DFT results

At the PET-OMat-S (machine-learned potential) level, MnFe2Co2Ni7 [Pmmm] (-3% (001) biaxial strain) shows a volume of 10.8 Å³ per atom.
At the PET-MAD-S 1.6 (machine-learned potential) level, SnSe2O6 [Pa-3] (+0.75% [001] uniaxial strain) shows a volume of 15.4 Å³ per atom.